Simulation summary

crystal	case	functional	remark	result
a-InGaZnO4 (cooling rate 270 K/ps)	O atom (bonded to 2 Ga and 1 Zn; 2.50 Å from the defect) at interstitial H (charge -1; as a hydroxyl; nearest metals Zn at 2.5 Å, In at 2.5 Å, In at 2.7 Å, Zn at 2.7 Å and Zn at 2.8 Å)	HSE06 on r²SCAN geometries	such values missed their lab check; a learned potential made the glass; the structure isn't a minimum in HSE06; it may ionize in a larger cell; metals trap two of the electrons, and in HSE06 such forms are almost never as stable as charge +1; includes a lasting rearrangement of the glass	C_Q (e²qQ/h) of ¹⁷O 5.30 MHz
amorphous In-Ga oxide (In:Ga = 1:2)	O atom (bonded to 2 In and 2 Ga; 2.80 Å from the defect) at interstitial H (charge +1; as a hydroxyl; nearest metals Ga at 2.4 Å, Ga at 2.5 Å, In at 2.6 Å, In at 2.9 Å and In at 3.1 Å)	r2SCAN	such values missed their lab check; a learned potential made the glass	C_Q (e²qQ/h) of ¹⁷O -1.13 MHz; EFG asymmetry parameter η 0.53
amorphous In-Ga-Zn oxide (In:Ga:Zn = 1:3:6)	O atom (bonded to 1 Ga and 2 Zn; 2.82 Å from the defect) at an O vacancy (charge +2; the missing O was bonded to 1 Ga and 3 Zn; nearest metals Zn at 2.1 Å, Zn at 2.4 Å, Ga at 2.5 Å, Ga at 2.9 Å and Zn at 3.2 Å)	LAK on r²SCAN geometries	such values missed their lab check; a learned potential made the glass; the structure isn't a minimum in HSE06; includes a lasting rearrangement of the glass	C_Q (e²qQ/h) of ¹⁷O 5.43 MHz
amorphous InGaZnO_x (In/Ga/Zn molar ratio 4/1/1)	O atom (bonded to 1 In, 1 Ga and 2 Zn at 1.85 to 2.32 Å), pristine, quenched model 3	HSE06 on r²SCAN geometries	such values missed their lab check; a learned potential made the glass	C_Q (e²qQ/h) of ¹⁷O -3.35 MHz
amorphous InGaZnO_x (In/Ga/Zn molar ratio 1/4/1)	O atom (bonded to 3 Ga; 3.79 Å from the defect) (the highest in coupling of 3 such) at interstitial H (charge -1; as a hydroxyl; nearest metals Ga at 2.4 Å, In at 2.4 Å, Ga at 2.6 Å, Ga at 2.7 Å and Ga at 3.3 Å)	r2SCAN	such values missed their lab check; a learned potential made the glass; metals trap two of the electrons, and in HSE06 such forms are almost never as stable as charge +1; includes a lasting rearrangement of the glass	C_Q (e²qQ/h) of ¹⁷O 5.36 MHz; EFG asymmetry parameter η 0.30
a-InGaO (In:Ga = 3:1)	O atom (bonded to 2 In and 1 Ga; 3.24 Å from the defect) at an O vacancy (charge +2; the missing O was bonded to 4 In; nearest metals In at 2.4 Å, In at 2.5 Å, In at 2.6 Å, In at 3.1 Å and In at 3.2 Å)	LAK on r²SCAN geometries	such values missed their lab check; a learned potential made the glass; includes a lasting rearrangement of the glass	C_Q (e²qQ/h) of ¹⁷O 4.15 MHz
a-GaZnO (Ga:Zn = 1:5)	O atom (bonded to 2 Ga and 1 Zn; 2.86 Å from the defect) at interstitial H (charge -1; as a hydroxyl; nearest metals Zn at 2.2 Å, Ga at 2.3 Å, Zn at 2.5 Å, Zn at 2.6 Å and Zn at 2.7 Å)	LAK on r²SCAN geometries	such values missed their lab check; a learned potential made the glass; metals trap two of the electrons, and in HSE06 such forms are almost never as stable as charge +1; includes a lasting rearrangement of the glass	C_Q (e²qQ/h) of ¹⁷O 4.43 MHz
amorphous InGaZnO_x (In/Ga/Zn molar ratio 1/1/4)	O atom (bonded to 1 Ga and 3 Zn; 3.92 Å from the defect) at interstitial H (charge -1; as a hydroxyl; nearest metals Zn at 2.3 Å, In at 2.6 Å, Ga at 2.7 Å, In at 2.8 Å and Ga at 2.8 Å)	HSE06 on r²SCAN geometries	such values missed their lab check; a learned potential made the glass; it may ionize in a larger cell; metals trap two of the electrons, and in HSE06 such forms are almost never as stable as charge +1; the sign means little, as η is near 1	C_Q (e²qQ/h) of ¹⁷O -3.48 MHz
amorphous InGaZnO_x (In/Ga/Zn molar ratio 2/3/1)	O atom (bonded to 1 In, 1 Ga and 1 Zn at 1.80 to 2.13 Å), pristine, quenched model 1	HSE06 on r²SCAN geometries	such values missed their lab check; a learned potential made the glass	C_Q (e²qQ/h) of ¹⁷O -5.38 MHz
amorphous In-Ga-Zn oxide (In:Ga:Zn = 5:1:3)	O atom (bonded to 2 In and 1 Ga; 3.44 Å from the defect) at an O vacancy holding one H (charge +1; as H on metal; the missing O was bonded to 1 Ga and 2 Zn; nearest metals Ga at 1.9 Å, Zn at 2.0 Å, Zn at 2.3 Å, In at 3.0 Å and Ga at 3.4 Å)	r2SCAN	such values missed their lab check; a learned potential made the glass; the sign means little, as η is near 1	C_Q (e²qQ/h) of ¹⁷O -4.51 MHz; EFG asymmetry parameter η 0.90
a-InGaO (In:Ga = 1:1)	O atom (bonded to 2 In and 1 Ga; 3.49 Å from the defect) at interstitial H (charge -1; as H on metal; nearest metals Ga at 1.7 Å, Ga at 2.2 Å, In at 2.3 Å, In at 2.9 Å and Ga at 3.1 Å)	HSE06 on r²SCAN geometries	such values missed their lab check; a learned potential made the glass; usually not the lowest form at this charge; includes a lasting rearrangement of the glass	C_Q (e²qQ/h) of ¹⁷O 4.35 MHz
amorphous InGaZnO_x (In/Ga/Zn molar ratio 2/1/3)	O atom (bonded to 1 Ga and 2 Zn; to 2 Ga and 1 Zn without the defect; 1.61 Å from the defect) at interstitial H (charge -1; as a hydroxyl; nearest metals Ga at 2.4 Å, Zn at 2.5 Å, Zn at 2.5 Å, In at 2.5 Å and Zn at 2.6 Å)	LAK on r²SCAN geometries	such values missed their lab check; a learned potential made the glass; it may ionize in a larger cell; metals trap two of the electrons, and in HSE06 such forms are almost never as stable as charge +1; includes a lasting rearrangement of the glass	C_Q (e²qQ/h) of ¹⁷O 3.34 MHz
a-Ga2O3	O atom (bonded to 3 Ga; 2.73 Å from the defect) at an O vacancy holding one H (charge -1; as H on metal; the missing O was bonded to 3 Ga; nearest metals Ga at 1.6 Å, Ga at 1.6 Å, Ga at 2.1 Å, Ga at 3.3 Å and Ga at 3.4 Å)	HSE06 on r²SCAN geometries	such values missed their lab check; a learned potential made the glass; metals trap two of the electrons, and in HSE06 such forms are almost never as stable as charge +1	C_Q (e²qQ/h) of ¹⁷O 5.69 MHz
amorphous InGaZnO_x (In/Ga/Zn molar ratio 1/2/1)	O atom (bonded to 2 In and 1 Ga; 3.58 Å from the defect) at interstitial H (charge -1; as H on metal; nearest metals Zn at 1.7 Å, Ga at 1.9 Å, Zn at 2.6 Å, Ga at 2.9 Å and In at 3.0 Å)	LAK on r²SCAN geometries	such values missed their lab check; a learned potential made the glass; usually not the lowest form at this charge; includes a lasting rearrangement of the glass	C_Q (e²qQ/h) of ¹⁷O 4.79 MHz
a-In2O3	O atom (bonded to 3 In; 2.97 Å from the defect) at an O vacancy (charge +2; the missing O was bonded to 4 In; nearest metals In at 2.2 Å, In at 2.4 Å, In at 2.4 Å, In at 2.7 Å and In at 4.0 Å)	LAK on r²SCAN geometries	such values missed their lab check; a learned potential made the glass	C_Q (e²qQ/h) of ¹⁷O 5.65 MHz
amorphous InGaZnO_x (In/Ga/Zn molar ratio 1/1/2)	O atom (bonded to 1 In, 1 Ga and 1 Zn at 1.87 to 2.10 Å), pristine, quenched model 6	r2SCAN	such values missed their lab check; a learned potential made the glass; the sign means little, as η is near 1	C_Q (e²qQ/h) of ¹⁷O -4.41 MHz; EFG asymmetry parameter η 0.92
amorphous In-Ga-Zn oxide (In:Ga:Zn = 2:2:1)	O atom (bonded to 1 In, 1 Ga and 2 Zn at 1.88 to 2.18 Å), defect-free, quenched sample 2	r2SCAN	such values missed their lab check; a learned potential made the glass	C_Q (e²qQ/h) of ¹⁷O 2.37 MHz; EFG asymmetry parameter η 0.50
amorphous InGaZnO_x (In/Ga/Zn molar ratio 2/1/2)	O atom (bonded to 2 Ga and 2 Zn; 2.47 Å from the defect) at interstitial H (charge +1; as a hydroxyl; nearest metals Ga at 2.3 Å, Zn at 2.5 Å, In at 2.5 Å, Ga at 2.6 Å and Zn at 2.9 Å)	HSE06 on r²SCAN geometries	such values missed their lab check; a learned potential made the glass	C_Q (e²qQ/h) of ¹⁷O 2.63 MHz
amorphous InGaZnO_x (In/Ga/Zn molar ratio 1/3/2)	O atom (bonded to 1 In, 2 Ga and 1 Zn; to 1 In, 1 Ga and 1 Zn without the defect; 3.85 Å from the defect) at an O vacancy (charge +2; the missing O was bonded to 1 In and 2 Ga; nearest metals Ga at 2.2 Å, In at 2.6 Å, Ga at 3.0 Å, Zn at 3.4 Å and In at 3.5 Å)	HSE06 on r²SCAN geometries	such values missed their lab check; a learned potential made the glass; includes a lasting rearrangement of the glass; the sign means little, as η is near 1	C_Q (e²qQ/h) of ¹⁷O 2.29 MHz
a-InZnO (In:Zn = 1:5)	O atom (bonded to 1 In and 3 Zn at 1.88 to 2.19 Å), pristine, quenched model 1	LAK on r²SCAN geometries	such values missed their lab check; a learned potential made the glass	C_Q (e²qQ/h) of ¹⁷O -2.98 MHz
amorphous In-Ga-Zn oxide (In:Ga:Zn = 3:1:2)	O atom (bonded to 3 In and 1 Zn; 2.92 Å from the defect) at an O vacancy holding two H (charge 0; as two H on metals; the missing O was bonded to 2 In and 1 Ga; nearest metals In at 1.8 Å, Ga at 2.1 Å, In at 2.4 Å, Ga at 3.1 Å and Zn at 3.4 Å)	HSE06 on r²SCAN geometries	such values missed their lab check; a learned potential made the glass; includes a lasting rearrangement of the glass	C_Q (e²qQ/h) of ¹⁷O 3.33 MHz
amorphous In-Zn oxide (In:Zn = 1:3)	O atom (bonded to 2 In and 2 Zn; 3.34 Å from the defect) at an O vacancy (charge 0; the missing O was bonded to 3 In and 1 Zn; nearest metals In at 2.0 Å, In at 2.0 Å, In at 2.7 Å, Zn at 2.7 Å and Zn at 2.9 Å)	LAK on r²SCAN geometries	such values missed their lab check; a learned potential made the glass; it may ionize in a larger cell	C_Q (e²qQ/h) of ¹⁷O 3.08 MHz
a-InGaO (In:Ga = 1:5)	O atom (bonded to 1 In and 2 Ga; 3.93 Å from the defect) at interstitial H (charge +1; as a hydroxyl; nearest metals Ga at 2.5 Å, Ga at 2.5 Å, Ga at 2.7 Å, Ga at 2.8 Å and Ga at 3.1 Å)	r2SCAN	such values missed their lab check; a learned potential made the glass	C_Q (e²qQ/h) of ¹⁷O 5.66 MHz; EFG asymmetry parameter η 0.20
a-InZnO (In:Zn = 2:1)	O atom (neighbours In at 2.05 Å (which has 4 O), In at 2.16 Å (6 O), In at 2.38 Å (6 O), In at 2.41 Å (6 O); 1.82 Å from the defect) at an O vacancy (charge +2; the missing O was bonded to 3 In; nearest metals In at 2.2 Å, In at 2.4 Å, In at 2.6 Å, In at 3.2 Å and Zn at 3.3 Å)	LAK on r²SCAN geometries	such values missed their lab check; a learned potential made the glass; the sign means little, as η is near 1	C_Q (e²qQ/h) of ¹⁷O 2.28 MHz; EFG asymmetry parameter η 0.83
amorphous InGaZnO_x (In/Ga/Zn molar ratio 5/1/6)	O atom (bonded to 1 In and 2 Zn; to 2 In and 2 Zn without the defect; 3.17 Å from the defect) at interstitial H (charge -1; as a hydroxyl; nearest metals Zn at 2.4 Å, Zn at 2.5 Å, In at 2.6 Å, In at 2.6 Å and In at 3.1 Å)	LAK on r²SCAN geometries	such values missed their lab check; a learned potential made the glass; it may ionize in a larger cell; metals trap two of the electrons, and in HSE06 such forms are almost never as stable as charge +1; includes a lasting rearrangement of the glass	C_Q (e²qQ/h) of ¹⁷O 5.13 MHz
amorphous InGaZnO_x (In/Ga/Zn molar ratio 2/1/1)	O atom (bonded to 1 In, 1 Ga and 1 Zn; 2.65 Å from the defect) at interstitial H (charge -1; as H on metal; nearest metals Zn at 1.6 Å, Ga at 1.8 Å, In at 3.0 Å, In at 3.2 Å and Zn at 3.3 Å)	LAK on r²SCAN geometries	such values missed their lab check; a learned potential made the glass; usually not the lowest form at this charge	C_Q (e²qQ/h) of ¹⁷O 4.58 MHz